Computed values

SevenNet-l3i5 (machine-learned potential) predicts that orthorhombic Fe3Co3Pt2 (Fmmm, #69) (biaxial ε_∥ = -0.75%, (010) plane) has a cell volume per atom of 12.3 Å^3/atom.
PBEsol predicts that orthorhombic Nb5Ir7 (Pmm2, #25) (at a pressure of 12 GPa) has a cell volume per atom of 14.7 Å^3/atom.
PBEsol predicts that orthorhombic LaNiSnSi (Cmcm, #63) has a heat of formation of -0.80 eV/atom.
PBEsol gives YTaBi2O8 (Cmm2) a cell volume per atom of 14.1 Å^3/atom.
PET-OMat-S (machine-learned potential) predicts that orthorhombic Mn2Au5Si (Pbam, #55) has a cell volume per atom of 16.8 Å^3/atom.
r²SCAN+D3(BJ) predicts that triclinic C2F6Hg2O6S2 (P-1, #2) (at a pressure of 6 GPa) has a unit-cell edge length a of 4.693 Å, a unit-cell edge length b of 5.188 Å, a unit-cell edge length c of 8.888 Å, a density of 5.441 g/cm^3, an average nearest-neighbour interatomic distance of 1.478 Å and a distance from fluorine to the closest atom in its first coordination shell of 1.320 Å.
PBEsol gives trigonal RbIrSbO6 (P312, #149) a net magnetic moment μ of 0.17 Bohr magnetons per atom.
MS0 predicts that Au3AgBi2In2 (Pmmm) has a density of states N(E) averaged over approximately E_F ± 0.4 eV of 0.387 states/eV per atom.